Task: estimate the transition-state theory on r²SCAN+rVV10 (no better than guessing on published processes) result for the initial uptake of dichlorobis(cyclopentadienyl)hafnium with no inhibitor on disordered RuO2 layer on Ru(0001) with 3.8 OH per nm² (a model of ruthenium's native oxide) versus amorphous SiO2 with 4.1 OH per nm² (at 10 Pa precursor) (remark: this method missed its lab check on sticking probabilities; first steps on ideal surfaces, not a film's selectivity; one patch of a glass that a learned potential made; the limits are for a further step that takes 1 s or no time; the reference surface relaxed to a lower form; the slab has a lower form; this approach missed its lab check on selectivity; uptake on SiO2 may be too low).
Answer: lower limit of log10 of the uptake rate on oxidized Ru over that on SiO2 at 150 °C 0.0 and upper end of the estimated range of log10 of the oxidized Ru to SiO2 uptake rate ratio at 150 °C 2.0